First-principles data

Interstitial Li in ZnInGaO4 (R3m) (ordered model, charge +1, no free-carrier scattering, 1e20 defects/cm³) was studied in r2SCAN + T-matrix and Boltzmann transport (remark: this method missed its lab check on dopants that give free carriers; the defect's scattering is probably a little low; the real, disordered material conducts heat much less well), where its average phonon-defect scattering rate at 0.5 THz due to force-constant changes only equals 0.014 ns⁻¹, its average phonon-defect scattering rate at 1 THz due to force-constant changes only equals 0.21 ns⁻¹, its average phonon-defect scattering rate at 1.5 THz due to force-constant changes only equals 1.3 ns⁻¹, its average phonon-defect scattering rate at 2 THz due to force-constant changes only equals 4.5 ns⁻¹, its average phonon-defect scattering rate at 3 THz due to force-constant changes only equals 48 ns⁻¹ and its average phonon-defect scattering rate at 4 THz due to force-constant changes only equals 53 ns⁻¹.

A Ti dopant on a B site in zinc-blende BN (+1 charge state, 1 × 10²⁰ defects per cm³, excluding phonon scattering by free carriers) was studied in PBEsol (partly with r2SCAN force constants) + T-matrix and Boltzmann transport (remark: the same calculation in r2SCAN missed its lab check on dopants that give free carriers; the defect's scattering is probably a little low; from a small supercell, whose images affect the defect strongly), where its average phonon-defect scattering rate at 3 THz due to force-constant changes only equals 0.68 ns⁻¹, its average phonon-defect scattering rate at 4 THz due to force-constant changes only equals 2.4 ns⁻¹, its average phonon-defect scattering rate at 6 THz due to force-constant changes only equals 19 ns⁻¹, its average phonon-defect scattering rate at 8 THz due to force-constant changes only equals 130 ns⁻¹, its average phonon-defect scattering rate at 12 THz due to force-constant changes only equals 210 ns⁻¹ and its average phonon-defect scattering rate at 16 THz due to force-constant changes only equals 120 ns⁻¹.

Interstitial O in diamond (C) (charge q = 0, n_def = 1×10²⁰ cm⁻³) was studied in PBEsol (partly with r2SCAN force constants) + T-matrix and Boltzmann transport (remark: the same calculation in r2SCAN missed its lab check; from a small supercell, whose images affect the defect strongly), where its average phonon-defect scattering rate at 4 THz due to force-constant changes only equals 0.074 ns⁻¹, its average phonon-defect scattering rate at 6 THz due to force-constant changes only equals 0.59 ns⁻¹, its average phonon-defect scattering rate at 8 THz due to force-constant changes only equals 5.0 ns⁻¹, its average phonon-defect scattering rate at 12 THz due to force-constant changes only equals 77 ns⁻¹, its average phonon-defect scattering rate at 16 THz due to force-constant changes only equals 63 ns⁻¹ and its average phonon-defect scattering rate at 24 THz due to force-constant changes only equals 77 ns⁻¹.

Within PBEsol (partly with r2SCAN force constants) + T-matrix and Boltzmann transport, a B dopant on a P site in zinc-blende InP (-2 charge state, 1 × 10²⁰ defects per cm³, excluding phonon scattering by free carriers) (remark: the same calculation in r2SCAN missed its lab check on dopants that give free carriers; the defect's scattering is probably a little low) is found to have an average phonon-defect scattering rate at 0.5 THz due to force-constant changes only of 0.0079 ns⁻¹, an average phonon-defect scattering rate at 1 THz due to force-constant changes only of 0.28 ns⁻¹, an average phonon-defect scattering rate at 1.5 THz due to force-constant changes only of 12 ns⁻¹, an average phonon-defect scattering rate at 2 THz due to force-constant changes only of 51 ns⁻¹ and an average phonon-defect scattering rate at 3 THz due to force-constant changes only of 5.5 ns⁻¹.